First-principles data

At the DFT-r2SCAN level, Re on Ca's site in CaF2 (Fm-3m) (remark: the spin is unsure) shows a local moment on the Re atom (charge 0, in its PAW sphere) of 2.68 μB, a local moment on the Re atom (charge -1, in its PAW sphere) of 1.77 μB, a local moment on the Re atom (charge -2, in its PAW sphere) of 2.70 μB, a local moment on the Re atom (charge -3, in its PAW sphere) of 3.50 μB and a local moment on the Re atom (charge -4, in its PAW sphere) of 2.74 μB.